Relaxed structures from a DFT study of these cases:
- C on N's site with added H near the interface of Al2O3 on GaN(0001)
- C on N's site near the interface of Al2O3 on GaN(0001)

They can include metastable forms and reference structures, such as a clean host or a free molecule. Learned potentials proposed many of the starting structures, and made any amorphous part.

A periodic cell (Al52CGa75H4N74O79, net moment 1 μB), relaxed in r2SCAN:
285
Lattice="11.4785 0 0 -0.4415 11.47 0 -0.3313 -0.3754 23.6772" pbc="T T T"
N 7.863 5.498 0.036
N 0.795 10.089 0.034
N 8.742 2.458 0.109
N 2.527 4.006 0.077
N 10.955 4.786 0.122
N 6.965 8.555 0.149
N 6.542 0.174 0.23
N 0.338 1.688 0.187
N 4.751 6.265 0.167
N 1.687 7.063 0.248
N 3.908 9.367 0.188
N 10.046 7.833 0.291
N 9.156 10.89 0.283
Ga 5.162 1.485 0.672
Ga 2.16 2.195 0.699
Ga 7.357 3.739 0.674
Ga 4.314 4.468 0.748
Ga 2.547 10.629 0.741
Ga 10.477 3.009 0.767
Ga 1.226 5.243 0.798
Ga 9.577 6.004 0.801
Ga 6.559 6.751 0.77
Ga 3.484 7.574 0.815
Ga 0.344 8.358 0.83
Ga 5.673 9.83 0.825
Ga 10.968 11.338 0.796
Ga 8.303 0.734 0.851
Ga 8.686 9.085 0.885
N 5.188 1.444 2.662
N 2.115 2.201 2.668
N 10.505 2.971 2.718
N 7.399 3.73 2.674
N 4.311 4.49 2.708
N 1.23 5.263 2.738
N 9.614 6.016 2.749
N 6.536 6.789 2.729
N 2.543 10.625 2.704
N 10.957 11.375 2.738
N 8.292 0.693 2.777
N 3.442 7.565 2.75
N 0.357 8.332 2.763
N 8.727 9.092 2.807
N 5.655 9.857 2.76
Ga 3.435 0.937 3.341
Ga 5.643 3.217 3.332
Ga 6.511 0.187 3.367
Ga 0.357 1.698 3.357
Ga 8.729 2.486 3.37
Ga 2.553 3.976 3.353
Ga 10.943 4.749 3.381
Ga 7.843 5.5 3.361
Ga 4.768 6.273 3.351
Ga 1.677 7.044 3.386
Ga 10.062 7.803 3.387
Ga 6.96 8.569 3.405
Ga 3.874 9.361 3.365
Ga 0.8 10.113 3.398
Ga 9.183 10.885 3.398
N 6.522 0.183 5.316
N 3.427 0.935 5.301
N 0.351 1.69 5.316
N 8.742 2.469 5.326
N 5.646 3.225 5.294
N 2.546 3.979 5.309
N 10.941 4.745 5.332
N 7.852 5.515 5.313
N 4.767 6.287 5.301
N 1.67 7.039 5.329
N 10.067 7.804 5.336
N 6.973 8.587 5.348
N 3.874 9.362 5.313
N 0.79 10.104 5.341
N 9.19 10.879 5.347
Ga 5.189 1.448 5.947
Ga 4.316 4.501 5.924
Ga 3.442 7.569 5.933
Ga -0.081 -0.088 5.992
Ga 8.293 0.679 5.962
Ga 2.107 2.201 5.972
Ga 10.511 2.96 5.976
Ga 7.409 3.737 5.953
Ga 1.226 5.254 5.97
Ga 9.615 6.021 5.966
Ga 6.533 6.794 5.95
Ga 0.352 8.316 5.977
Ga 8.753 9.088 5.976
Ga 5.64 9.87 5.957
Ga 2.55 10.627 5.972
N 8.299 0.665 7.915
N 5.177 1.453 7.895
N 2.098 2.199 7.935
N 10.518 2.943 7.938
N 7.414 3.739 7.904
N 4.311 4.517 7.871
N 1.213 5.245 7.923
N 9.611 6.019 7.919
N 6.546 6.814 7.896
N 3.446 7.582 7.866
N 0.354 8.307 7.925
N 8.777 9.084 7.929
N 5.644 9.885 7.903
N 2.538 10.627 7.923
N -0.066 -0.104 7.951
Ga 8.737 2.449 8.54
Ga 5.63 3.239 8.504
Ga 2.562 3.985 8.537
Ga 4.766 6.311 8.485
Ga 6.986 8.617 8.515
Ga 3.874 9.362 8.533
Ga 6.516 0.206 8.553
Ga 3.424 0.932 8.579
Ga 0.351 1.664 8.625
Ga 10.909 4.742 8.571
Ga 7.845 5.528 8.558
Ga 1.701 7.04 8.564
Ga 10.084 7.782 8.591
Ga 0.799 10.068 8.612
Ga 9.2 10.876 8.578
N 5.617 3.27 10.432
N 4.782 6.34 10.413
N 7 8.674 10.45
N 6.494 0.271 10.502
N 3.396 0.939 10.536
N 8.726 2.448 10.479
N 2.583 3.985 10.505
N 10.839 4.713 10.549
N 7.806 5.537 10.522
C 1.727 7.024 10.544
N 3.891 9.421 10.474
N 9.224 10.885 10.528
N 0.342 1.629 10.626
N 10.081 7.747 10.554
N 0.812 10.01 10.584
Ga 7.382 3.722 11.049
Ga 1.165 5.215 11.013
Ga 10.458 2.911 11.147
Ga 4.359 4.578 11.069
Ga 6.514 6.882 11.079
Ga 3.498 7.651 11.102
Ga 8.778 9.114 11.103
Ga 5.655 9.948 11.065
Ga 8.281 0.674 11.182
Ga 5.142 1.534 11.168
Ga 2.114 2.217 11.205
Ga 2.55 10.623 11.207
Ga 9.529 6.009 11.28
Ga 0.331 8.246 11.329
Ga -0.51 11.271 11.306
H 8.326 0.605 12.714
O 1.065 4.999 12.848
O 6.609 7.394 12.842
O 4.783 1.945 12.945
O 7.308 3.373 12.873
O 4.764 4.791 12.914
O 3.934 7.547 12.896
O 9.086 8.972 12.931
O 5.366 10.021 12.884
O 1.828 2.435 13.044
O 10.381 2.985 13.087
O 9.046 6.13 13.142
O -0.238 10.706 13.097
O 2.568 10.839 13.093
O 0.207 7.857 13.219
Al 5.596 3.318 13.745
Al 8.163 7.676 13.677
Al 0.497 3.564 13.797
Al 5.327 8.405 13.814
Al 8.713 2.904 13.891
Al 4.042 6.098 13.908
Al 0.831 6.359 13.944
Al 4.179 10.904 13.936
Al 10.574 9.212 14.096
Al 1.14 11.151 14.313
Al 2.847 2.402 14.519
O 2.435 6.206 14.741
O 8.643 1.332 14.756
O -0.296 5.231 14.847
Al 9.342 5.733 14.925
O 6.974 8.627 14.863
O 5.526 0.488 15.016
O 4.121 3.592 14.995
O 4.272 9.435 14.976
O 5.089 6.862 15.074
O 9.633 7.629 15.114
O 3.035 0.75 15.225
O 0.41 0.796 15.168
O 6.649 2.985 15.225
O 8.97 4.017 15.189
O 0.711 9.643 15.245
O 9.441 10.255 15.229
Al 10.14 0.514 15.371
O 1.364 3.147 15.358
Al 7.017 1.182 15.597
O 7.533 5.946 15.667
Al 7.96 9.648 15.955
Al 6.504 7.323 16.136
Al 7.456 4.225 16.294
Al 4.491 0.85 16.504
Al 2.434 6.506 16.491
Al 0.628 1.984 16.636
Al -0.149 5.083 16.646
O 7.245 11.1 16.565
Al 4.338 3.969 16.723
Al 4.079 9.171 16.663
O 10.324 1.458 16.841
O 2.598 8.228 16.838
O 0.754 6.526 16.883
Al 0.978 9.093 16.894
O 9.735 5.832 16.974
Al 9.614 7.616 17.031
O 7.967 8.281 17.097
O 6.143 1.452 17.213
O 3.808 2.376 17.286
O 5.916 4.527 17.37
O 3.223 5.223 17.407
O 5.331 8.066 17.356
O 10.766 8.905 17.441
O 0.007 3.569 17.512
O 3.976 10.763 17.464
O 8.5 3.826 17.778
Al 9.549 2.462 18.032
Al 7.137 0.375 18.085
O 1.503 1.394 18.118
O 1.555 9.855 18.477
Al 9.058 5.365 18.703
O 8.489 1.191 18.763
Al 3.304 2.327 18.978
O 9.693 7.231 19.014
Al 5.069 7.682 19.067
Al 10.266 9.307 19.123
Al 1.529 -0.019 19.206
Al 5.889 4.641 19.198
O 5.902 10.8 19.257
O -0.633 11.024 19.312
Al 0.31 3.474 19.385
O 2.136 3.683 19.351
Al 2.923 5.328 19.371
O 4.644 6.015 19.418
O 3.744 8.817 19.429
O 8.677 10.128 19.357
Al 4.087 10.658 19.363
O 10.559 2.204 19.502
O 10.706 4.966 19.452
O 1.668 6.648 19.457
O 3.392 0.608 19.602
Al 9.859 0.505 19.682
O 4.811 3.272 19.673
O 7.531 5.213 19.707
Al 1.941 8.45 19.655
Al -0.199 6.672 19.824
O 6.497 8.097 19.94
Al 7.109 9.691 19.867
O 0.113 8.508 20.085
O 1.578 -0.278 21.138
O 6.732 2.086 21.342
O 0.535 3.625 21.31
O 3.041 5.142 21.302
O 3.976 10.626 21.326
O 9.322 0.632 21.415
O 3.402 2.29 21.549
O 5.803 4.774 21.532
O 2.039 8.652 21.474
Al 5.24 2.941 21.556
O 8.961 3.859 21.579
O 10.784 6.32 21.563
O 7.237 9.762 21.637
Al 3.163 0.461 21.677
Al 7.6 5.133 21.651
O 8.02 6.922 21.726
O 4.828 7.644 21.743
O 10.021 9.265 21.74
Al 0.474 9.594 21.766
Al 8.346 2.135 21.899
Al 2.234 3.647 21.865
Al 10.606 4.52 21.917
Al 6.63 8.071 21.889
Al 4.476 5.898 21.983
Al 3.664 9.006 22.011
Al 9.627 7.528 22.143
Al 8.761 10.48 22.143
H -0.015 1.291 22.843
H 6.247 -0.229 22.886
H 1.352 6.714 22.905
N 3.094 0.513 23.649
N 5.262 2.866 23.647

A periodic cell (Al52CGa75H4N74O79, charge -1), relaxed in r2SCAN:
285
Lattice="11.4785 0 0 -0.4415 11.47 0 -0.3313 -0.3754 23.6772" pbc="T T T"
N 7.864 5.499 0.034
N 0.794 10.091 0.029
N 8.743 2.459 0.105
N 2.528 4.007 0.078
N 10.956 4.788 0.114
N 6.965 8.556 0.146
N 6.542 0.176 0.227
N 0.338 1.69 0.183
N 4.751 6.266 0.163
N 1.687 7.065 0.244
N 3.909 9.368 0.185
N 10.046 7.835 0.286
N 9.155 10.89 0.279
Ga 5.161 1.486 0.674
Ga 2.16 2.195 0.702
Ga 7.357 3.74 0.674
Ga 2.546 10.63 0.741
Ga 8.302 0.735 0.85
Ga 10.477 3.012 0.766
Ga 4.315 4.471 0.75
Ga 1.225 5.246 0.798
Ga 9.579 6.005 0.799
Ga 6.558 6.752 0.771
Ga 3.484 7.575 0.815
Ga 0.344 8.36 0.829
Ga 5.673 9.831 0.825
Ga 10.967 11.34 0.794
Ga 8.686 9.085 0.884
N 5.188 1.447 2.66
N 2.115 2.205 2.667
N 10.505 2.976 2.713
N 7.398 3.733 2.67
N 4.311 4.493 2.706
N 1.23 5.267 2.735
N 9.615 6.018 2.744
N 6.535 6.791 2.725
N 3.441 7.567 2.747
N 2.543 10.627 2.7
N 10.956 11.379 2.732
N 8.291 0.696 2.773
N 0.356 8.335 2.759
N 8.726 9.095 2.802
N 5.653 9.86 2.757
Ga 3.434 0.94 3.345
Ga 5.642 3.22 3.336
Ga 6.51 0.19 3.37
Ga 0.356 1.702 3.36
Ga 8.73 2.489 3.372
Ga 2.552 3.98 3.359
Ga 10.944 4.753 3.386
Ga 7.844 5.503 3.362
Ga 4.766 6.276 3.357
Ga 1.676 7.048 3.391
Ga 10.061 7.806 3.389
Ga 6.959 8.572 3.407
Ga 3.872 9.362 3.369
Ga 0.799 10.117 3.4
Ga 9.182 10.888 3.399
N 6.52 0.186 5.314
N 3.427 0.939 5.299
N 0.35 1.697 5.312
N 8.743 2.474 5.323
N 5.646 3.228 5.292
N 2.545 3.984 5.309
N 10.943 4.751 5.33
N 7.853 5.519 5.309
N 4.764 6.291 5.302
N 1.667 7.045 5.327
N 10.063 7.809 5.331
N 6.969 8.591 5.343
N 3.87 9.362 5.312
N 0.787 10.111 5.336
N 9.188 10.884 5.341
Ga 4.315 4.505 5.933
Ga -0.084 -0.082 5.996
Ga 8.292 0.684 5.965
Ga 5.187 1.451 5.953
Ga 2.107 2.205 5.978
Ga 10.513 2.968 5.984
Ga 7.409 3.742 5.957
Ga 1.228 5.263 5.988
Ga 9.617 6.027 5.972
Ga 6.532 6.797 5.955
Ga 3.435 7.57 5.951
Ga 0.348 8.323 5.988
Ga 8.75 9.093 5.978
Ga 5.635 9.872 5.963
Ga 2.547 10.629 5.979
N -0.074 -0.09 7.945
N 8.295 0.675 7.912
N 5.176 1.456 7.896
N 2.099 2.2 7.933
N 10.519 2.955 7.938
N 7.415 3.744 7.901
N 4.313 4.517 7.872
N 1.22 5.253 7.93
N 9.615 6.025 7.916
N 6.548 6.817 7.892
N 3.439 7.58 7.875
N 0.345 8.322 7.917
N 8.767 9.096 7.921
N 5.636 9.887 7.903
N 2.536 10.629 7.921
Ga 8.739 2.458 8.544
Ga 5.633 3.242 8.511
Ga 4.767 6.313 8.499
Ga 6.981 8.62 8.519
Ga 3.865 9.356 8.549
Ga 6.513 0.207 8.557
Ga 3.422 0.93 8.588
Ga 0.351 1.673 8.631
Ga 2.565 3.986 8.553
Ga 10.921 4.755 8.587
Ga 7.851 5.535 8.562
Ga 1.683 7.06 8.622
Ga 10.079 7.795 8.593
Ga 0.79 10.079 8.619
Ga 9.197 10.884 8.581
N 5.633 3.263 10.435
N 4.817 6.327 10.416
N 6.992 8.677 10.448
N 6.493 0.263 10.502
N 3.403 0.92 10.541
N 8.734 2.456 10.48
N 2.606 3.945 10.511
N 7.828 5.536 10.521
N 10.047 7.773 10.543
N 3.88 9.395 10.484
N 9.213 10.899 10.527
N 0.342 1.647 10.626
N 10.871 4.728 10.556
C 1.708 7.033 10.583
N 0.789 10.055 10.577
Ga 1.239 5.231 11.017
Ga 10.47 2.935 11.138
Ga 7.393 3.73 11.05
Ga 4.368 4.574 11.062
Ga 6.527 6.876 11.073
Ga 3.479 7.587 11.097
Ga 8.772 9.12 11.094
Ga 5.639 9.934 11.055
Ga 8.279 0.679 11.176
Ga 5.145 1.529 11.165
Ga 2.125 2.205 11.205
Ga 0.357 8.228 11.244
Ga 2.539 10.602 11.201
Ga 9.555 6.025 11.262
Ga -0.51 11.286 11.293
H 8.315 0.635 12.711
O 6.622 7.387 12.842
O 4.802 1.937 12.946
O 7.314 3.383 12.88
O 4.759 4.784 12.92
O 1.073 4.976 12.857
O 3.953 7.54 12.898
O 9.079 8.99 12.931
O 5.383 10.012 12.882
O 1.828 2.413 13.059
O 10.383 2.98 13.089
O 9.05 6.132 13.134
O -0.243 10.734 13.1
O 2.575 10.847 13.1
O 0.189 7.871 13.216
Al 5.598 3.319 13.738
Al 8.175 7.68 13.665
Al 0.499 3.553 13.788
Al 5.335 8.389 13.799
Al 8.72 2.899 13.885
Al 4.034 6.095 13.907
Al 0.822 6.367 13.908
Al 4.193 10.883 13.92
Al 10.587 9.222 14.054
Al 1.141 11.17 14.302
Al 2.836 2.411 14.536
O 2.421 6.216 14.74
O 8.641 1.331 14.762
O -0.305 5.252 14.844
Al 9.338 5.73 14.907
O 6.973 8.617 14.866
O 5.515 0.474 15.017
O 4.116 3.592 15.002
O 4.275 9.421 14.97
O 5.087 6.843 15.083
O 9.614 7.617 15.117
O 0.403 0.81 15.164
O 6.641 2.98 15.231
O 8.974 4.01 15.192
O 0.726 9.671 15.249
O 9.449 10.244 15.231
O 3.016 0.769 15.251
Al 10.138 0.503 15.365
O 1.348 3.161 15.373
Al 7.008 1.176 15.59
O 7.532 5.933 15.679
Al 7.964 9.638 15.949
Al 6.502 7.313 16.13
Al 7.461 4.216 16.296
Al 4.48 0.845 16.499
Al 2.42 6.492 16.491
Al 0.618 1.97 16.633
Al -0.161 5.057 16.631
O 7.243 11.09 16.559
Al 4.346 3.967 16.724
Al 4.072 9.157 16.652
O 2.583 8.22 16.842
O 10.32 1.421 16.854
O 0.763 6.462 16.943
Al 0.985 9.126 16.891
O 9.734 5.826 16.99
Al 9.616 7.609 17.014
O 7.97 8.28 17.105
O 6.136 1.439 17.211
O 3.812 2.377 17.293
O 5.921 4.518 17.379
O 3.239 5.225 17.412
O 5.328 8.061 17.355
O 10.78 8.887 17.439
O -0.04 3.543 17.516
O 3.968 10.752 17.458
O 8.5 3.815 17.784
Al 9.565 2.459 18.029
Al 7.141 0.369 18.076
O 1.496 1.395 18.122
O 1.562 9.864 18.483
Al 9.061 5.36 18.702
O 8.487 1.189 18.762
Al 3.305 2.329 18.98
O 9.699 7.236 19.027
Al 5.069 7.679 19.064
Al 10.261 9.287 19.119
Al 1.523 -0.017 19.21
Al 5.892 4.639 19.201
O 2.13 3.683 19.342
O 5.9 10.796 19.251
O -0.636 11.01 19.312
Al 0.306 3.464 19.387
Al 2.925 5.326 19.365
O 4.647 6.013 19.427
O 3.745 8.814 19.43
O 8.675 10.121 19.353
Al 4.084 10.655 19.352
O 10.559 2.191 19.514
O 10.703 4.957 19.47
O 1.677 6.647 19.477
O 3.392 0.609 19.601
Al 9.856 0.494 19.675
O 4.809 3.273 19.68
O 7.534 5.212 19.71
Al 1.943 8.45 19.654
Al -0.191 6.668 19.819
O 6.496 8.092 19.939
Al 7.107 9.686 19.86
O 0.119 8.508 20.086
O 1.576 -0.273 21.138
O 6.731 2.086 21.342
O 0.538 3.617 21.312
O 3.045 5.134 21.301
O 3.977 10.627 21.323
O 9.318 0.627 21.41
O 3.4 2.288 21.548
O 5.806 4.774 21.533
O 2.041 8.659 21.474
Al 5.24 2.942 21.559
O 8.961 3.857 21.578
O 10.791 6.323 21.563
O 7.235 9.76 21.632
Al 3.164 0.46 21.676
Al 7.602 5.133 21.652
O 8.022 6.922 21.725
O 4.828 7.644 21.743
O 10.02 9.264 21.735
Al 0.473 9.595 21.761
Al 8.348 2.133 21.895
Al 2.234 3.645 21.87
Al 10.609 4.521 21.907
Al 6.631 8.07 21.887
Al 4.476 5.897 21.979
Al 3.667 9.008 22.01
Al 9.63 7.527 22.138
Al 8.759 10.477 22.14
H -0.012 1.294 22.839
H 6.245 -0.228 22.883
H 1.351 6.716 22.901
N 3.094 0.514 23.647
N 5.261 2.867 23.645

A periodic cell (Al52CGa75H5N74O79, charge +5, net moment 1 μB), relaxed in HSE06:
286
Lattice="11.4785 0 0 -0.4415 11.47 0 -0.3313 -0.3754 23.6772" pbc="T T T"
N 2.537 3.996 0.037
N 8.761 2.466 0.119
N 7.884 5.5 0.052
N 0.805 10.086 0.053
N 6.558 0.176 0.229
N 0.35 1.692 0.19
N 10.972 4.783 0.183
N 4.768 6.271 0.203
N 6.983 8.558 0.154
N 3.928 9.362 0.218
N 1.703 7.062 0.267
N 10.068 7.837 0.273
N 9.178 10.904 0.256
Ga 5.181 1.482 0.661
Ga 2.172 2.196 0.678
Ga 7.373 3.744 0.675
Ga 4.321 4.465 0.727
Ga 2.562 10.63 0.735
Ga 8.317 0.733 0.834
Ga 10.49 2.999 0.786
Ga 1.262 5.242 0.797
Ga 9.588 6.021 0.807
Ga 6.579 6.76 0.773
Ga 3.496 7.575 0.833
Ga 0.358 8.354 0.832
Ga 5.697 9.836 0.821
Ga 10.978 11.346 0.785
Ga 8.707 9.1 0.856
N 5.203 1.457 2.654
N 2.124 2.216 2.66
N 10.514 2.986 2.734
N 7.409 3.748 2.674
N 4.322 4.498 2.697
N 6.552 6.802 2.735
N 2.555 10.638 2.704
N 10.964 11.394 2.735
N 8.304 0.706 2.768
N 1.249 5.279 2.755
N 9.623 6.036 2.753
N 3.45 7.573 2.781
N 0.369 8.341 2.784
N 8.738 9.111 2.789
N 5.67 9.869 2.758
Ga 6.523 0.2 3.334
Ga 3.451 0.954 3.303
Ga 0.368 1.714 3.333
Ga 8.732 2.499 3.341
Ga 5.655 3.229 3.303
Ga 2.572 3.984 3.321
Ga 10.948 4.77 3.347
Ga 7.856 5.515 3.346
Ga 4.789 6.276 3.321
Ga 3.893 9.38 3.331
Ga 1.688 7.058 3.381
Ga 10.059 7.823 3.356
Ga 6.973 8.584 3.379
Ga 0.808 10.138 3.364
Ga 9.19 10.9 3.368
N 6.526 0.201 5.296
N 3.444 0.958 5.278
N 0.356 1.728 5.318
N 8.738 2.495 5.309
N 5.655 3.25 5.28
N 2.565 4 5.3
N 10.94 4.784 5.322
N 7.87 5.543 5.315
N 4.79 6.299 5.295
N 10.055 7.834 5.322
N 6.974 8.607 5.339
N 3.89 9.385 5.298
N 0.791 10.15 5.334
N 9.189 10.902 5.339
N 1.677 7.066 5.41
Ga 11.384 -0.046 5.94
Ga 8.287 0.71 5.903
Ga 5.207 1.474 5.896
Ga 2.132 2.219 5.908
Ga 10.495 3.001 5.911
Ga 7.413 3.768 5.915
Ga 4.337 4.519 5.889
Ga 1.224 5.229 5.889
Ga 9.62 6.061 5.946
Ga 6.554 6.816 5.923
Ga 3.506 7.599 5.854
Ga 0.309 8.382 5.888
Ga 8.741 9.112 5.936
Ga 5.655 9.897 5.92
Ga 2.57 10.653 5.903
N 8.278 0.707 7.873
N 5.194 1.485 7.861
N 2.132 2.241 7.896
N 10.496 3.031 7.894
N 7.419 3.787 7.883
N 4.325 4.545 7.86
N 9.629 6.09 7.933
N 6.553 6.838 7.893
N 3.472 7.599 7.874
N 0.336 8.362 7.918
N 8.762 9.106 7.91
N 5.641 9.902 7.893
N 2.561 10.646 7.869
N -0.091 -0.041 7.962
N 1.221 5.263 7.964
Ga 1.687 7.077 8.016
Ga 0.355 1.788 8.445
Ga 6.511 0.227 8.501
Ga 3.455 0.946 8.484
Ga 8.722 2.485 8.469
Ga 5.65 3.264 8.454
Ga 2.606 4.009 8.492
Ga 10.892 4.802 8.547
Ga 7.864 5.563 8.527
Ga 4.797 6.314 8.461
Ga 6.977 8.634 8.487
Ga 3.881 9.391 8.489
Ga 0.827 10.132 8.483
Ga 9.13 10.897 8.474
Ga 10.067 7.851 8.601
N 8.705 2.473 10.415
N 5.636 3.284 10.401
N 4.812 6.325 10.412
N 6.948 8.68 10.444
N 6.476 0.267 10.475
N 3.447 0.908 10.452
N 0.347 1.824 10.492
N 2.64 3.965 10.513
N 7.871 5.565 10.514
N 3.837 9.393 10.46
N 0.803 10.203 10.473
N 9.151 10.909 10.478
N 10.857 4.796 10.576
N 10.056 7.876 10.601
Ga -0.13 0.035 10.679
Ga 2.177 2.159 11.043
Ga 7.396 3.756 11.003
Ga 5.637 9.962 11.041
Ga 5.162 1.547 11.073
Ga 10.382 2.967 11.094
Ga 4.414 4.571 11.072
Ga 1.169 4.921 11.097
Ga 6.573 6.868 11.063
Ga 8.241 0.727 11.153
Ga 3.753 7.67 11.173
Ga 8.641 9.165 11.177
Ga 2.559 10.649 11.171
Ga 9.551 6.106 11.311
C 1.779 6.88 11.517
Ga -0.137 8.925 11.508
O 1.066 7.411 12.299
H 8.26 0.619 12.69
O 7.277 3.363 12.814
O 4.733 1.993 12.879
O 1.992 2.062 12.906
O 4.726 4.748 12.94
O 6.651 7.267 12.851
O 5.394 9.898 12.867
O 10.298 2.701 13.014
O 0.785 4.547 12.974
H -0.146 4.817 13.039
O 3.93 7.476 12.981
O 9.017 8.92 12.992
O -0.025 9.787 13.098
O 2.622 10.734 13.083
O 9.256 6.12 13.194
Al 0.409 2.189 13.709
Al 5.632 3.342 13.729
Al 8.179 7.552 13.755
Al 8.608 2.87 13.916
Al 5.416 8.289 13.863
Al 4.079 6.025 13.988
Al 4.23 10.691 13.952
Al 3.362 1.929 14.108
O 0.12 0.576 14.325
Al 1.164 10.833 14.294
Al 10.396 9.176 14.438
Al 1.234 4.645 14.713
O 8.538 1.296 14.792
O 5.292 0.561 14.937
O 2.556 5.759 14.912
O 6.989 8.545 14.868
O 4.127 3.333 14.995
O 4.398 9.345 15.026
O 8.994 4.028 15.124
Al 9.505 5.731 15.067
O 5.133 6.789 15.097
O 2.822 0.603 15.229
O 1.187 2.931 15.157
O 6.7 2.974 15.151
O 9.656 7.665 15.173
Al 10.064 0.534 15.287
O -0.214 5.293 15.31
O 0.571 9.573 15.422
O 9.327 10.298 15.351
Al 6.866 1.15 15.565
O 7.577 5.959 15.617
Al 7.832 9.632 15.996
Al 7.483 4.236 16.249
Al 6.507 7.268 16.191
O 6.985 11.041 16.468
Al 4.341 0.806 16.58
O 10.568 1.61 16.587
Al 2.453 6.488 16.595
Al 4.303 3.858 16.739
O 2.651 8.202 16.716
Al 4.113 9.13 16.721
Al 0.812 2.167 16.813
Al 0.911 8.818 17.016
Al -0.183 5.317 17.141
O 9.625 5.923 17.052
O 0.771 6.8 17.122
O 7.872 8.288 17.14
O 6.039 1.452 17.163
Al 9.507 7.682 17.24
O 5.912 4.472 17.31
O 3.697 2.325 17.38
O 5.325 7.99 17.387
O 0.432 3.72 17.537
O 3.179 5.132 17.456
O 3.97 10.723 17.482
O 10.66 8.949 17.554
O 8.561 3.808 17.708
Al 9.55 2.391 17.864
Al 7.05 0.359 18.026
O 1.471 1.28 18.136
O 8.564 1.069 18.484
O 1.546 9.726 18.509
Al 9.018 5.357 18.747
O 9.646 7.23 19.12
Al 5.091 7.651 19.118
Al 1.556 -0.111 19.22
Al 3.435 2.305 19.169
Al 5.908 4.622 19.163
O 10.823 5.048 19.171
O 10.543 2.243 19.327
Al 10.268 9.332 19.27
O 5.901 10.82 19.261
Al 0.361 3.467 19.412
O 4.675 5.972 19.399
O 3.76 8.781 19.432
O 8.67 10.154 19.391
Al 4.1 10.608 19.412
O -0.621 11.03 19.394
O 2.203 3.608 19.519
Al 2.963 5.29 19.45
O 1.71 6.602 19.543
O 3.411 0.544 19.601
Al 9.853 0.51 19.636
O 4.905 3.249 19.685
O 7.527 5.17 19.696
Al 1.974 8.402 19.732
Al -0.176 6.683 19.864
Al 7.103 9.719 19.898
O 6.516 8.117 19.954
O 0.138 8.466 20.145
O 1.624 -0.327 21.149
O 6.769 2.087 21.339
O 0.488 3.642 21.286
O 3.091 5.127 21.336
O 4.004 10.588 21.343
O 9.322 0.669 21.359
O 3.442 2.254 21.488
O 10.736 6.242 21.528
O 2.065 8.62 21.528
Al 5.296 2.947 21.604
O 8.985 3.868 21.573
O 5.826 4.771 21.571
Al 3.19 0.42 21.694
Al 7.606 5.129 21.693
O 8.015 6.91 21.727
O 4.848 7.627 21.744
O 10.022 9.261 21.7
O 7.238 9.778 21.658
Al 2.243 3.625 21.801
Al 0.506 9.578 21.803
Al 8.366 2.146 21.918
Al 6.646 8.076 21.898
Al 10.601 4.495 22.02
Al 4.508 5.889 22.031
Al 3.69 8.982 22.049
Al 9.624 7.514 22.12
Al 8.775 10.502 22.11
H -0.016 1.298 22.849
H 6.266 -0.237 22.887
H 1.39 6.723 22.926
N 5.279 2.864 23.648
N 3.112 0.513 23.651
